Simulation summary

Task: estimate the r2SCAN meta-GGA result for MoY₂SiO₈ in I4̄, no. 82.
Answer: distance to the next valence band 0.00 eV